First-principles data

[r²SCAN+rVV10] free-standing HfO₂ slab (parent phase: tetragonal P42/nmc, orientation: (112), cation layers: 8), indices referred to a 3.6 × 3.6 × 5.2 Å cell, 1 O adsorbed as peroxide per 36 Å² surface cell on each side (remark: not checked against measurements; the k-mesh can miss a band edge): depth of the bulk conduction band minimum below the mean vacuum level of the two faces = 2.42 eV